Calculated properties

formula & space group & theory & remark & formation enthalpy [eV atom⁻¹] & experiment \\
\hline
CdMg$_{3}$Se$_{2}$Te$_{2}$ & No. 160 & r2SCAN+rVV10 & doubtful: it includes the strain energy of another functional's geometry & -1.0 & - \\
C$_{5}$H$_{4}$P$_{2}$O$_{3}$Se$_{2}$ & No. 2 & rVV10 & doubtful: the cell isn't fully relaxed & -0.1 & - \\
ZnCdHg4S2Se4 & Cm & PBEsol+D3(BJ) & doubtful: it includes the strain energy of another functional's geometry & -0.3 & - \\
Ba5SrLa2Sn8 & I4/mmm & PBEsol & - & -0.7 & - \\
Hg$_{2}$Pb$_{2}$S$_{3}$Se & No. 160 & MACE-MPA-0+D3(BJ) (machine-learned potential) & - & -0.4 & - \\
NZr$_{4}$ & No. 221 & RPA@r2SCAN & - & -0.7 & - \\
In$_{3}$Rh$_{4}$Sc & No. 166 & r2SCAN & - & -0.7 & - \\
AgCu$_{4}$Sn & No. 12 & PET-MAD-S 1.6 (machine-learned potential) & doubtful: it relaxed to a cell whose proportions differ from the given one's by over 8% & 0.1 & - \\
LaO$_{2}$ & No. 136 & RPA@r2SCAN & doubtful: a missing or small moment may come from starting with too little spin, or none & -2.6 & - \\
CdCs$_{4}$Ge$_{2}$Mg & No. 12 & PET-MAD-S 1.6+D3(BJ) (machine-learned potential) & - & -0.2 & - \\
KNbO$_{6}$Sc$_{2}$ & No. 146 & WC & - & -3.1 & - \\
BrHSeSr & No. 186 & AM05 & - & -1.4 & - \\
CoLaZn & No. 189 & optB88-vdW & doubtful: it includes the strain energy of another functional's geometry & -0.2 & - \\
CaO$_{6}$V$_{2}$ & No. 162 & RPA@r2SCAN & - & -2.6 & CaO6V2 (C2/m): formation enthalpy = -2335.5 kJ/mol (298 K) \\
AgAlPtRh & No. 216 & r2SCAN-L & - & -0.2 & - \\
GeMo$_{3}$Si$_{5}$ & No. 5 & PBEsol & - & -0.5 & - \\